First-principles data

crystal & system & method & remark & result \\
\hline
h-BN & hydrogen interstitial defect next to carbon substituting for nitrogen, at the measured lattice, charge -1, spin 1/2, about C3v symmetry, nucleus: C with 1 H at 1.29 Å and 3 B at 1.51 Å, part of the defect, 1.29 Å from the atom with the most spin & PBEsol on HSE06 geometries & this charge is never the stable one & carbon-13 contact hyperfine coupling 80.1 MHz; anisotropic ¹³C HFC A_aniso (A∥ = A_iso + 2A_aniso) 3.23 MHz; net unpaired spin inside the atomic Voronoi polyhedron 0.062 electrons \\
the reaction (CH3)3CNH2* → CH3C(CH2)(CH3)NH2* + H* on Mo(110) precovered with 1.8 CH2CHCHCH2 per nm² & 1.12 nm² cell & r2SCAN+rVV10//rev-vdW-DF2 & the same calculation in rev-vdW-DF2 missed its lab check on clean surfaces' barriers; the layer has a lower arrangement that the search missed; any barrier to entering the layer is left out & transition-state energy relative to the gas-phase reactant -0.66 eV \\